{"formula": "hydroxylated α-cristobalite SiO2(101) (single silanols, 4.9 OH/nm²)", "case": "band of the O-H stretch of OH bonded to Mo (one mode per cell) at the reacting site after the step O-MoCl4* + H2O + H2O → O-MoCl3(OH)* + HCl + H2O (earlier: MoCl5 binds at O-H and loses Cl as HCl), 1.6 nm² cell", "xc": "DFT-PBEsol", "remark": "such values missed their lab check in r2SCAN+rVV10; the product may have lower forms", "vibrational frequency in the harmonic approximation [cm^-1]": 3544}
{"formula": "4H-silicon carbide", "case": "N at an interstitial site next to a P atom occupying a C lattice site, 4H polytype, charge 0, C1 symmetry, local vibrational mode: the 2nd highest of 2 found about its light atoms", "xc": "PBEsol at r2SCAN's lattice", "remark": "may lie within the host's longitudinal optical band", "vibrational frequency in the harmonic approximation [cm^-1]": 967}
{"formula": "monoclinic hafnium oxide", "case": "Si atom occupying a Hf lattice site next to a C atom occupying an O lattice site, charge +2, at a 3-fold site of O, C1 symmetry, local vibrational mode: the highest of 2", "xc": "HSE06 at r2SCAN's lattice", "remark": "its lab check passed, but had no case like this", "vibrational frequency in the harmonic approximation [cm^-1]": 1059}
{"formula": "gaseous GaO(OH)⁻", "case": "doublet, anion of: hydroxooxogallium", "xc": "ωB97X-D3(BJ)", "ω_harm (mode 1 of 6, numbered by increasing wavenumber) [cm^-1]": 177, "ω_harm (mode 2 of 6, numbered by increasing wavenumber) [cm^-1]": 334, "ω_harm (mode 3 of 6, numbered by increasing wavenumber) [cm^-1]": 534, "ω_harm (mode 4 of 6, numbered by increasing wavenumber) [cm^-1]": 754, "ω_harm (mode 5 of 6, numbered by increasing wavenumber) [cm^-1]": 793, "ω_harm (mode 6 of 6, numbered by increasing wavenumber) [cm^-1]": 3837}
{"formula": "otherwise H-passivated Si(001)-(2×1) surface", "case": "band of the antisymmetric Si-H stretch of SiH3 bonded to Ge (2 modes per cell) at the reacting site after the step SiH3CH3(g) → SiH3* + CH3* (at neighbouring atoms of two dimers in one row (bare Ge and bare Ge)), 2.4 nm² cell", "xc": "rev-vdW-DF2", "remark": "the product may have lower forms", "mean harmonic wavenumber weighted by IR intensity [cm^-1]": 2146}
{"formula": "gaseous InBr2⁻", "case": "singlet, anion of: indium dibromide", "xc": "ωB97X-D3(BJ)", "ω_harm (mode 1 of 3, numbered by increasing wavenumber) [cm^-1]": 58, "ω_harm (mode 2 of 3, numbered by increasing wavenumber) [cm^-1]": 168, "ω_harm (mode 3 of 3, numbered by increasing wavenumber) [cm^-1]": 182}
{"formula": "gaseous RhOCl2⁻", "case": "triplet, anion of: dichlorooxorhodium", "xc": "ωB97X-D3(BJ)", "ω_harm (mode 1 of 6, numbered by increasing wavenumber) [cm^-1]": 88, "ω_harm (mode 2 of 6, numbered by increasing wavenumber) [cm^-1]": 118, "ω_harm (mode 3 of 6, numbered by increasing wavenumber) [cm^-1]": 119, "ω_harm (mode 4 of 6, numbered by increasing wavenumber) [cm^-1]": 290, "ω_harm (mode 5 of 6, numbered by increasing wavenumber) [cm^-1]": 327, "ω_harm (mode 6 of 6, numbered by increasing wavenumber) [cm^-1]": 970}
{"formula": "gaseous MoOF⁺", "case": "triplet, cation of: fluorooxomolybdenum", "xc": "ωB97X-D3(BJ)", "ω_harm (mode 1 of 3, numbered by increasing wavenumber) [cm^-1]": 193, "ω_harm (mode 2 of 3, numbered by increasing wavenumber) [cm^-1]": 741, "ω_harm (mode 3 of 3, numbered by increasing wavenumber) [cm^-1]": 1171}
{"formula": "β-Ga2O3", "sg": "C2/m", "case": "Ge on Ga's site next to interstitial H, charge 0, at a 4-fold site of Ga, C1 symmetry, local vibrational mode: the 3rd highest of 3, a bend or wag of H across its bonds to Ge and Ga", "xc": "PBEsol at r2SCAN's lattice", "vibrational frequency in the harmonic approximation [cm^-1]": 1045}
{"formula": "clean Si0.25Ge0.75(001)-2×1", "case": "band of the antisymmetric Si-H stretch of SiH3 bonded to Si (one mode per cell) at the reacting site after the step Si2H6(g) → Si2H5* + H* (at the two atoms of one dimer (bare Si and bare Si)), 2.5 nm² cell", "xc": "DFT-PBEsol", "remark": "the product may have lower forms", "vibrational frequency in the harmonic approximation [cm^-1]": 2148}
{"formula": "H:Si0.5Ge0.5(100)-2×1 with both atoms of every dimer singly H-terminated", "case": "band of the bend of GeH bonded to three Si (2 modes per cell) at the reacting site after the step Si-H* + MoO2Cl2 → Si-MoO2Cl* + HCl, 1.2 nm² cell", "xc": "DFT-PBEsol", "remark": "one random arrangement of the alloy; the product may have lower forms", "mean harmonic wavenumber weighted by IR intensity [cm^-1]": 536}
{"formula": "Ge(100)-(2×1), with one H on each dimer atom", "case": "gain peak (mostly the antisymmetric deformation of CH3 bonded to C) in the infrared difference spectrum (after less before, reacting groups only, field normal to the surface, 20 cm-1 line width) of the step Ge-H* + Hf(NEtMe)4 → Ge-Hf(NEtMe)3* + HNEtMe, 1.3 nm² cell", "xc": "r2SCAN+rVV10", "remark": "the product may have lower forms", "vibrational frequency in the harmonic approximation [cm^-1]": 1475}
{"formula": "bixbyite indium oxide", "sg": "Ia-3, no. 206", "case": "N at an interstitial site, charge +1, C1 symmetry, local vibrational mode: the only one, mainly a stretch of O-N", "xc": "PBEsol at r2SCAN's lattice", "remark": "its lab check passed, but had no case like this", "vibrational frequency in the harmonic approximation [cm^-1]": 1422}
{"formula": "monoclinic zirconia", "sg": "P21/c, no. 14", "case": "H at an interstitial site next to an Y atom occupying a Zr lattice site, charge 0, C1 symmetry, local vibrational mode: the highest of 2, mainly a stretch of O-H", "xc": "RPBE at r2SCAN's lattice", "vibrational frequency in the harmonic approximation [cm^-1]": 3478}
{"formula": "IGZO (InGaZnO4)", "sg": "P2/m, no. 10", "case": "N atom occupying an O lattice site next to a Li atom occupying a Zn lattice site, Ga and Zn ordered in rows, charge +3, C1 symmetry, local vibrational mode: the 3rd highest of 3 found about its light atoms, mainly a stretch of O-Li", "xc": "DFT (r2SCAN)", "remark": "its lab check passed, but had no case like this; further local modes may be missing; may lie within the host's longitudinal optical band", "vibrational frequency in the harmonic approximation [cm^-1]": 735, "ω_harm (⁶Li substituted for ⁷Li at the defect Li) [cm^-1]": 770, "harmonic wavenumber after ¹⁶O → ¹⁸O isotopic substitution of one oxygen atom 1.76 Å from the defect's lithium [cm^-1]": 727}
{"formula": "AlN(0001), with OH on three in four of the top Al atoms and H2O on the rest", "case": "band of the O-H stretch of hydrogen-bonded OH2 bonded to Al (the 3rd highest in wavenumber of 6 such; one mode per cell), 1.0 nm² cell", "xc": "DFT-PBEsol", "remark": "the slab has an unscreened polarization field", "vibrational frequency in the harmonic approximation [cm^-1]": 2745}
{"formula": "gaseous BF(OH)⁺", "case": "singlet, cation of: fluoro(hydroxo)boron", "xc": "ωB97X-D3(BJ)", "ω_harm (mode 1 of 6, numbered by increasing wavenumber) [cm^-1]": 411, "ω_harm (mode 2 of 6, numbered by increasing wavenumber) [cm^-1]": 467, "ω_harm (mode 3 of 6, numbered by increasing wavenumber) [cm^-1]": 502, "ω_harm (mode 4 of 6, numbered by increasing wavenumber) [cm^-1]": 1061, "ω_harm (mode 5 of 6, numbered by increasing wavenumber) [cm^-1]": 2109, "ω_harm (mode 6 of 6, numbered by increasing wavenumber) [cm^-1]": 3772}
{"formula": "β-Si3N4(0001) with NH2 and NH coverages of 6.0 and 6.0 nm⁻²", "case": "gain peak (mostly the antisymmetric deformation of CH3 bonded to C) in the infrared difference spectrum (after less before, reacting groups only, field normal to the surface, 20 cm-1 line width) of the step N-H* + Hf(MeCp)2Me(OMe) → N-Hf(MeCp)2(OMe)* + CH4, 1.5 nm² cell", "xc": "r2SCAN+rVV10", "remark": "such values missed their lab check in r2SCAN+rVV10; the product may have lower forms", "vibrational frequency in the harmonic approximation [cm^-1]": 1491}
{"formula": "α-alumina", "case": "H at an interstitial site next to a Hf atom occupying an Al lattice site, charge -1, C1 but nearly C3 symmetry, local vibrational mode: the 3rd highest of 3", "xc": "PBEsol at r2SCAN's lattice", "vibrational frequency in the harmonic approximation [cm^-1]": 1097}
{"formula": "bare Ru(0001)", "case": "band of the twist of CH2 bonded to C and three Ru (mixed with the wag of CH2 bonded to C and three Ru; one mode per cell) at the reacting site before the step Et* + H* → C2H6 (earlier: C2H6 dissociates at a bond to H), 1.0 nm² cell", "xc": "rev-vdW-DF2", "remark": "such values missed their lab check in r2SCAN+rVV10", "vibrational frequency in the harmonic approximation [cm^-1]": 1330}
{"formula": "wurtzite GaN", "sg": "P63mc", "case": "Al on Ga's site next to interstitial H, charge -1, Cs symmetry, local vibrational mode: the 3rd highest of 6", "xc": "HSE06 at r2SCAN's lattice", "vibrational frequency in the harmonic approximation [cm^-1]": 1280}
{"formula": "gaseous HfOI2⁻", "case": "doublet, anion of: diiodooxohafnium", "xc": "ωB97X-D3(BJ)", "ω_harm (mode 1 of 6, numbered by increasing wavenumber) [cm^-1]": 19, "ω_harm (mode 2 of 6, numbered by increasing wavenumber) [cm^-1]": 42, "ω_harm (mode 3 of 6, numbered by increasing wavenumber) [cm^-1]": 142, "ω_harm (mode 4 of 6, numbered by increasing wavenumber) [cm^-1]": 147, "ω_harm (mode 5 of 6, numbered by increasing wavenumber) [cm^-1]": 215, "ω_harm (mode 6 of 6, numbered by increasing wavenumber) [cm^-1]": 902}
{"formula": "cadmium telluride (CdTe)", "case": "H at an interstitial site, charge -1, C2v symmetry, local vibrational mode: the 3rd highest of 3, a bend or wag of H across its bonds to Cd and Cd", "xc": "PBEsol at r2SCAN's lattice", "harmonic vibrational frequency (64-site supercell, single k-point) [cm^-1]": 513}
{"formula": "indium phosphide (InP)", "case": "O atom occupying a P lattice site next to a N atom occupying a P lattice site, charge 0, Cs symmetry, local vibrational mode: the highest of 6", "xc": "DFT (r2SCAN)", "vibrational frequency in the harmonic approximation [cm^-1]": 448, "harmonic vibrational frequency (64-site supercell, single k-point) [cm^-1]": 451, "harmonic frequency ω with nitrogen-15 substituted for the defect's nitrogen-14 atom [cm^-1]": 434}